{"formula": "second intermediate in the aqueous cleavage of the Si-N bond of Si(SiH3)2(NH2)-NHSiH3 (a cluster model of silicon-rich nitride) by OH⁻", "case": "3 further explicit waters, etchant at 1 mol/L, associative path; at this point: adduct", "xc": "ωB97M-V/SMD//B3LYP-D4", "Wiberg bond index of the Si–N bond to the leaving group": 0.76, "partial charge on the central Si from IAO population analysis [e]": 1.11, "IAO partial charge of the leaving nitrogen atom [e]": -1.17, "Wiberg bond order of the new Si–O bond": 0.75}
{"formula": "first transition state in the aqueous cleavage of the Si-N bond of Si(NH2)(OH)2-NHSiH3 (a cluster model of silicon nitride) by two HF", "case": "3 further explicit waters, etchant at 1 mol/L, its parts already together, associative path; at this point: Si-F forms and H transfer", "xc": "ωB97M-V/SMD//B3LYP-D4", "Wiberg bond index of the Si–N bond to the leaving group": 0.81, "partial charge on the central Si from IAO population analysis [e]": 1.86, "IAO partial charge of the leaving nitrogen atom [e]": -1.20, "WBI(Si–F, forming)": 0.13}
{"formula": "second transition state for H3PO4-assisted hydrolysis of the Si–N bond in the SiCN cluster model SiF3-N(CH3)SiH3 in aqueous solution", "case": "3 further explicit waters, etchant at 1 mol/L, associative path; at this point: 2 H transfers", "xc": "ωB97M-V/SMD//B3LYP-D4", "Wiberg bond index of the Si–N bond to the leaving group": 0.65, "partial charge on the central Si from IAO population analysis [e]": 1.97, "IAO partial charge of the leaving nitrogen atom [e]": -0.94}
{"formula": "the third intermediate in the aqueous cleavage of the Si-N bond of Si(CH3)(NH2)2-NHSiH3 (a cluster model of SiCN) by H2F3⁻", "case": "3 further explicit waters, etchant at 1 mol/L, associative path; at this point: adduct", "xc": "ωB97M-V/SMD//B3LYP-D4", "Wiberg bond index of the Si–N bond to the leaving group": 0.60, "partial charge on the central Si from IAO population analysis [e]": 1.72, "IAO partial charge of the leaving nitrogen atom [e]": -1.17}
{"formula": "fourth intermediate in the aqueous cleavage of the Si-N bond of Si(NH2)2F-N(SiH3)2 (a cluster model of silicon nitride) by H3PO4 with H3O⁺", "case": "3 further explicit waters, etchant at 1 mol/L, its parts already together, associative path; at this point: adduct", "xc": "ωB97M-V/SMD//B3LYP-D4", "Wiberg bond index of the Si–N bond to the leaving group": 0.62, "partial charge on the central Si from IAO population analysis [e]": 1.79, "IAO partial charge of the leaving nitrogen atom [e]": -1.32}
{"formula": "third transition state in the aqueous cleavage of the Si-N bond of Si(NHSiH3)2(NH2)-NHSiH3 (a cluster model of silicon nitride) by HF with H3PO4", "case": "3 further explicit waters, etchant at 1 mol/L, its parts already together, associative path; at this point: Si-N breaks", "xc": "ωB97M-V/SMD//B3LYP-D4", "Wiberg bond index of the Si–N bond to the leaving group": 0.15, "partial charge on the central Si from IAO population analysis [e]": 1.83, "IAO partial charge of the leaving nitrogen atom [e]": -0.99}
{"formula": "first intermediate in the aqueous cleavage of the Si-N bond of Si(OSi(OH)3)(OH)2-NHSiH3 (a cluster model of nitride with silica on it) by water (helped by NH3)", "case": "3 further explicit waters, etchant at 1 mol/L, associative path; at this point: adduct", "xc": "ωB97M-V/SMD//B3LYP-D4", "Wiberg bond index of the Si–N bond to the leaving group": 0.74, "partial charge on the central Si from IAO population analysis [e]": 1.81, "IAO partial charge of the leaving nitrogen atom [e]": -1.18}
{"formula": "second intermediate formed when F⁻ cleaves the Si–N bond of the silicon nitride cluster model Si(NH2)3–NH2 in water", "case": "3 further explicit waters, etchant at 1 mol/L, associative path; at this point: adduct", "xc": "ωB97M-V/SMD//B3LYP-D4", "Wiberg bond index of the Si–N bond to the leaving group": 0.77, "IAO partial charge of the leaving nitrogen atom [e]": -1.06}
{"formula": "the third transition state in the aqueous cleavage of the Si-N bond of Si(NH2)2F-N(SiH3)2 (a cluster model of silicon nitride) by H2PO4⁻", "case": "3 further explicit waters, etchant at 1 mol/L, associative path; at this point: Si-O forms and H transfer", "xc": "ωB97M-V/SMD//B3LYP-D4", "Wiberg bond index of the Si–N bond to the leaving group": 0.71, "partial charge on the central Si from IAO population analysis [e]": 1.83, "IAO partial charge of the leaving nitrogen atom [e]": -1.34, "WBI(Si–O, forming)": 0.07}
{"formula": "second transition state of water-phase Si-N scission in the silicon nitride model Si(NH2)2(OH)-NH2 by a HF/HCl etchant", "case": "3 further explicit waters, etchant at 1 mol/L, its parts already together, associative path; at this point: 2 H transfers", "xc": "ωB97M-V/SMD//B3LYP-D4", "Wiberg bond index of the Si–N bond to the leaving group": 0.44, "partial charge on the central Si from IAO population analysis [e]": 1.79, "IAO partial charge of the leaving nitrogen atom [e]": -0.78}
{"formula": "sixth intermediate in the aqueous cleavage of the Si-N bond of Si(NH2)2-NH in the ring Si(NH2)2NH(SiH2NH) (a cluster model of silicon nitride) by water (helped by H3PO4)", "case": "3 further explicit waters, etchant at 1 mol/L, associative path; at this point: adduct", "xc": "ωB97M-V/SMD//B3LYP-D4", "Wiberg bond index of the Si–N bond to the leaving group": 0.33, "partial charge on the central Si from IAO population analysis [e]": 1.75, "IAO partial charge of the leaving nitrogen atom [e]": -0.96, "Wiberg bond order of the new Si–O bond": 0.71}
{"formula": "second transition state in the aqueous cleavage of the Si-N bond of Si(NHSiH3)2(OH)-NHSiH3 (a cluster model of silicon nitride) by F⁻ with NH4⁺", "case": "3 further explicit waters, etchant at 1 mol/L, its parts already together, associative path; at this point: H transfer", "xc": "ωB97M-V/SMD//B3LYP-D4", "Wiberg bond index of the Si–N bond to the leaving group": 0.57, "partial charge on the central Si from IAO population analysis [e]": 1.77, "IAO partial charge of the leaving nitrogen atom [e]": -1.03}
{"formula": "first transition state (TS1) for breaking the Si-N bond of the Si3N4 model cluster Si(NH2)2(OH)-NHSiH3 with OH⁻(aq)", "case": "6 further explicit waters, etchant at 1 mol/L, associative path; at this point: Si-O forms and H transfer", "xc": "ωB97M-V/SMD//B3LYP-D4", "Wiberg bond index of the Si–N bond to the leaving group": 0.75, "partial charge on the central Si from IAO population analysis [e]": 1.76, "IAO partial charge of the leaving nitrogen atom [e]": -1.18, "WBI(Si–O, forming)": 0.21}